Calculated properties

Formula  Symmetry  System  Theory  Result  measured
trigonal Ca2MgS3  P-3m1, #164  -  r2SCAN  a 3.914 angstrom; cell parameter along the c axis 9.596 angstrom; crystal density 2.617 g/cm³; mean distance to the closest neighbouring atom 2.744 angstrom  -
rhombohedral GaSb  R-3m, #166  +2% uniaxial strain along [0001]  r2SCAN  a 4.329 angstrom; cell parameter along the c axis 21.77 angstrom; crystal density 5.399 g/cm³; mean distance to the closest neighbouring atom 2.584 angstrom; shortest bond length from Ga to its first coordination sphere 2.494 angstrom; longest Ga–neighbour distance in the first coordination sphere 2.674 angstrom  unstrained GaSb (sphalerite, F-43m): density 5.619 g/cm³
smithsonite (ZnCO3)  R-3c, #167  at 3 GPa  r2SCAN  a 4.629 angstrom; cell parameter along the c axis 14.77 angstrom; crystal density 4.557 g/cm³; mean distance to the closest neighbouring atom 1.444 angstrom; shortest bond length from C to its first coordination sphere 1.283 angstrom; longest C–neighbour distance in the first coordination sphere 1.283 angstrom  ZnCO3 (R-3c) at ambient pressure: density 4.4 g/cm³ (298 K); ZnCO3 (smithsonite, R-3c) at ambient pressure: a = 4.66, c = 15.02 Å
Zn2STe  C2  -  r2SCAN  a 5.772 angstrom; cell parameter along the b axis 5.769 angstrom; cell parameter along the c axis 5.728 angstrom; crystal density 5.057 g/cm³; mean distance to the closest neighbouring atom 2.445 angstrom; average distance between Te and its 4 nearest neighbours 2.600 angstrom  -
tetragonal Sc2AlN3  I4/mmm, #139  +2% biaxial strain in the (001) plane  HSE06  a 3.173 angstrom; cell parameter along the c axis 12.82 angstrom; crystal density 4.088 g/cm³; mean distance to the closest neighbouring atom 2.056 angstrom; shortest bond length from Sc to its first coordination sphere 2.082 angstrom; longest Sc–neighbour distance in the first coordination sphere 2.298 angstrom  -
trigonal SnSi5C6  P3m1, #156  -  r2SCAN  a 3.159 angstrom; cell parameter along the c axis 15.59 angstrom; crystal density 4.081 g/cm³; mean distance to the closest neighbouring atom 1.897 angstrom  -
cubic MgY3C  Pm-3m, #221  -  r2SCAN  a 4.994 angstrom; crystal density 4.040 g/cm³; mean distance to the closest neighbouring atom 2.704 angstrom  -
tetragonal Ag2InBSe4  I-4, #82  -  HSE06  a 5.931 angstrom; cell parameter along the c axis 10.69 angstrom; crystal density 5.803 g/cm³; mean distance to the closest neighbouring atom 2.290 angstrom  -
orthorhombic W2Mo  Cmcm, #63  -  r2SCAN  a 3.162 angstrom; cell parameter along the b axis 13.41 angstrom; cell parameter along the c axis 4.473 angstrom; crystal density 16.23 g/cm³; mean distance to the closest neighbouring atom 2.737 angstrom  -
tetragonal Rb2TiBr4Cl2  I4/mmm, #139  -  r2SCAN  a 7.422 angstrom; cell parameter along the c axis 10.21 angstrom; crystal density 3.599 g/cm³; mean distance to the closest neighbouring atom 2.715 angstrom  -
marcasite-type FeSe2  Pnnm  at 2 GPa  r2SCAN  a 4.758 angstrom; cell parameter along the b axis 5.731 angstrom; cell parameter along the c axis 3.564 angstrom; crystal density 7.307 g/cm³; mean distance to the closest neighbouring atom 2.348 angstrom; shortest bond length from Fe to its first coordination sphere 2.348 angstrom  FeSe2 (ferroselite, Pnnm) at ambient pressure: density 7.07 g/cm³ (calculated from unit cell, X-ray density); FeSe2 (oP6, Pnnm): a = 4.8 Å (on the paper's own axes)
orthorhombic In5As3S3  Pmm2, #25  -  r2SCAN  a 4.192 angstrom; cell parameter along the b axis 12.54 angstrom; cell parameter along the c axis 5.994 angstrom; crystal density 4.719 g/cm³; mean distance to the closest neighbouring atom 2.518 angstrom; average distance between S and its 2 nearest neighbours 2.491 angstrom  -